First-principles data

YRuPdSi2 (I-4m2), zinc-on-silicon substitution, 1/10 substitution / r2SCAN / substitution energy: 1.23 eV
BaO2F (R3m), neutral O vacancy (5-fold site), 32-atom cell / HSE06 (remark: doubtful: the cells may be in different spin or electronic states, so their differences needn't come from the stated change) / D(E) averaged from about 0.4 eV below to about 0.4 eV above EF: 0.462 states/eV per atom
InSbSSe2 (P3m1) / HLE17 / calculated energy gap: 0.92 eV
pyrite-type PdN2 (Pa-3), cadmium-on-palladium substitution, 25% Cd doping / r2SCAN (remark: doubtful) / volume change per atom: 6.237 %